{"formula": "ScTaO4 (0 0 1)", "sg": "C2/m, No. 12", "case": "slab thickness = 19.5 Å", "xc": "GGA-PBE", "remark": "doubtful: it includes the strain energy of another functional's geometry", "specific surface energy [J m-2]": 0.49}
{"formula": "Hf2ZrS3Se3", "sg": "Cm, No. 8", "xc": "LDA", "remark": "doubtful", "average electron effective mass [mₑ]": 0.47}
{"formula": "NaNCO", "sg": "R3m", "case": "(11-20) surface, 8.6 Å film", "xc": "LDA", "specific surface energy [J m-2]": 0.30}
{"formula": "mattagamite (CoTe2)", "case": "Zn-on-Co substitution, 1-in-8 replacement", "xc": "GGA-PBE", "near-Fermi-level density of states (DOS, window half-width ≈ 0.4 eV) [states/eV per atom]": 0.693, "highest spin moment of any atom [μB]": 0.002}
{"formula": "Y2PCl3", "sg": "P4/mmm, No. 123", "xc": "GGA-PBE", "remark": "doubtful", "near-Fermi-level density of states (DOS, window half-width ≈ 0.4 eV) [states/eV per atom]": 0.224}
{"formula": "Sb2SeTe2", "sg": "R3m, No. 160", "case": "free-standing 2D crystal, 1L", "xc": "LDA", "remark": "doubtful", "CBM depth below vacuum [eV]": 4.39}
{"formula": "Ta2O5", "sg": "P2/m", "case": "N substituting for O (site 1 of 3), 1 in 20", "xc": "HSE06@PBE", "computed E_LUMO − E_HOMO [eV]": 2.037, "total magnetization of the cell [μB]": 1, "highest spin moment of any atom [μB]": 0.266}
{"formula": "MgAlB4", "sg": "Immm, No. 71", "case": "Hg-on-Al substitution, 1-in-4 replacement", "xc": "LDA", "remark": "doubtful: it includes the strain energy of another functional's geometry", "substitution energy E_sub [eV]": 3.34}
{"formula": "antiperovskite Ca3SnO", "sg": "Pm-3m", "xc": "TPSS", "remark": "doubtful", "longitudinal sound velocity vl (polycrystalline) [km s⁻¹]": 5.626, "isotropic aggregate VS [km s⁻¹]": 3.530, "θD from elastic constants [K]": 409.3}
{"formula": "YB6", "sg": "Pm-3m, No. 221", "xc": "optB88-vdW", "near-Fermi-level density of states (DOS, window half-width ≈ 0.4 eV) [states/eV per atom]": 0.123}
{"formula": "Co2NiRuSi8", "sg": "Fmmm, No. 69", "xc": "GGA-PBEsol", "near-Fermi-level density of states (DOS, window half-width ≈ 0.4 eV) [states/eV per atom]": 0.351}
{"formula": "W2MoSi6 (0 0 1)", "sg": "Fmmm, No. 69", "case": "slab thickness = 20.4 Å", "xc": "rVV10", "near-Fermi-level density of states (DOS, window half-width ≈ 0.2 eV) [states/eV per atom]": 0.325}
{"formula": "Sc3InN4", "sg": "I4/mmm", "xc": "r²SCAN", "unit-cell parameter a [Å]": 4.547, "lattice constant c [Å]": 9.123}
{"formula": "CdZn2S2Se (1 0 0)", "sg": "Imm2, No. 44", "case": "slab thickness = 8.0 Å", "xc": "revPBE", "remark": "doubtful: it includes the strain energy of another functional's geometry", "specific surface energy [J m-2]": 0.31}
{"formula": "ordered Cd0.5Hg0.5Te (11-20)", "sg": "P3m1, No. 156", "case": "slab thickness = 11.5 Å", "xc": "PBE+D3", "IP [eV]": 5.09}
{"formula": "GaAlAs2", "sg": "R3m", "case": "(11-20) surface, 4.0 Å film", "xc": "r²SCAN", "specific surface energy [J m-2]": 0.63}
{"formula": "ordered YSc0.5Ga0.5N2 (11-20)", "sg": "R3m, No. 160", "case": "slab thickness = 8.2 Å", "xc": "GGA-PBE", "remark": "doubtful: it includes the strain energy of another functional's geometry", "specific surface energy [J m-2]": 1.87}
{"formula": "2H-MoTe2", "case": "free-standing 2D crystal, 2 monolayers", "xc": "GGA-PBE", "average electron effective mass [mₑ]": 0.55}
{"formula": "Li2PdH4", "sg": "I4/mmm, No. 139", "xc": "GGA-PBEsol", "computed widest DOS gap near the Fermi level EF [eV]": 1.190, "computed E_LUMO − E_HOMO [eV]": 1.190}
{"formula": "monoclinic Ga2S3 (0 1 0)", "case": "slab thickness = 13.1 Å", "xc": "HSE06@PBE", "IP [eV]": 6.86}
{"formula": "LiLaSb2", "sg": "P4/nmm", "case": "(100) surface, 4.3 Å film", "xc": "GGA-PBEsol", "specific surface energy [J m-2]": 0.88}
{"formula": "Ge3N4", "sg": "I-43d, No. 220", "case": "neutral N vacancy, 28 atoms/cell", "xc": "GGA-PBE", "average nearest-neighbor outward relaxation at the defect site [Å]": -0.089, "largest displacement of a host atom [Å]": 0.137}
{"formula": "ordered Ga0.8Al0.2As (0 1 0)", "sg": "Cm, No. 8", "case": "slab thickness = 8.0 Å", "xc": "HSE06@PBE", "computed E_gap [eV]": 1.66, "observed": "Ga0.8Al0.2As (alloy, F-43m): band gap = 1.76 eV (film, low temperature, -400 mV bias, photocurrent onset)"}
{"formula": "CdTe (1 1 0)", "case": "slab thickness = 9.3 Å", "xc": "LAK", "remark": "doubtful: it includes the strain energy of another functional's geometry", "specific surface energy [J m-2]": 0.29}